We ran r2SCAN+rVV10 on B1 zirconium nitride and found that its N(E) within ~0.2 eV of EF is 0.330 states/eV per atom.
We ran LAK on WNbCo4 (F-43m) and found that its N(E) within ~0.2 eV of EF is 0.786 states/eV per atom, its spin polarisation in the vicinity of the Fermi level is -6.05 % and its max. atomic spin moment ms is 1.803 μ_B.
When Ru₄HfTaSi₄ (No. 123) (on the lattice of Ru4HfZrSi4) is calculated with r2SCAN, the N(E) within ~0.2 eV of EF is 0.459 states/eV per atom.
When W₃Mo₂N₅ (No. 8) (-1% biaxial strain in the (100) plane) is calculated with WC, the N(E) within ~0.2 eV of EF is 0.515 states/eV per atom.
When B2 NiGa (No. 221) (-3% biaxial strain in the (110) plane) is calculated with vdW-DF2, the N(E) within ~0.2 eV of EF is 0.512 states/eV per atom, the Fermi-surface average of vF is 6.194 10⁵ m/s, the energy difference ΔE with respect to the unstrained lattice is 10.71 meV per atom and the mean in-plane stress σ∥ (positive = tensile) is -4.476 GPa.
When TiTaSi₂ (No. 47) is calculated with PBE, the N(E) within ~0.2 eV of EF is 0.538 states/eV per atom and the Fermi-surface average of vF is 5.322 10⁵ m/s.
When NiAl2 (I4/mmm) is calculated with PBE, the N(E) within ~0.2 eV of EF is 0.258 states/eV per atom and the Fermi-surface average of vF is 8.148 10⁵ m/s.
When NiAs-type molybdenum mononitride (No. 194) is calculated with PBEsol, the N(E) within ~0.2 eV of EF is 0.455 states/eV per atom and the Fermi-surface average of vF is 7.092 10⁵ m/s.
When RuCoSi₂ (No. 123) (at 6 GPa) is calculated with PBE, the N(E) within ~0.2 eV of EF is 0.444 states/eV per atom.
We ran r2SCAN on HfZrN₂ (No. 59) (-1% biaxial strain in the (001) plane) and found that its N(E) within ~0.2 eV of EF is 0.244 states/eV per atom, its energy difference ΔE with respect to the unstrained lattice is 4.742 meV per atom and its mean in-plane stress σ∥ (positive = tensile) is -6.303 GPa.
When Pb3Si (R3m) is calculated with LAK, the N(E) within ~0.2 eV of EF is 0.259 states/eV per atom.
We ran RPBE on CoFePt₃Ni₃ (No. 115) and found that its N(E) within ~0.2 eV of EF is 1.148 states/eV per atom, its spin polarisation in the vicinity of the Fermi level is -71.99 % and its max. atomic spin moment ms is 3.124 μ_B.